Calculated properties

We ran HSE06 hybrid DFT on Ni atom adsorbed on the surface of a freestanding 1T-ZrS2 monolayer (remark: such sites, shapes and spins missed their lab check) and found that its perpendicular height of the Ni atom above the sheet's outermost atomic plane for q = -2 is 0.26 Å and its Ni Bader charge, charge state -2 is 0.11 e.